First-principles data

CaNiSb₂ (100) in P4/nmm, 8.6 Å thick film; mBEEF (remark: doubtful); mean density of states in a window of roughly ±0.2 eV centred on E_F 0.333 states/eV per atom
RuAl8, (100) film, about 13 Å thick ({110} on the underlying cubic axes), with Ti for the outermost Al; DFT (r2SCAN); mean density of states in a window of roughly ±0.2 eV centred on E_F 0.639 states/eV per atom; spin polarisation in the vicinity of the Fermi level 4.35 %; maximum local spin moment 1.107 Bohr magnetons
Sr2TaO4 in I4/mmm, (100) surface, 8.0 Å film; r2SCAN+D3(BJ)-ATM; mean density of states in a window of roughly ±0.2 eV centred on E_F 0.364 states/eV per atom
Ta₂Te₃ in P2₁/m, sheet, 1-layer slab; r2SCAN+D3(BJ)+SOC (remark: doubtful); mean density of states in a window of roughly ±0.2 eV centred on E_F 0.238 states/eV per atom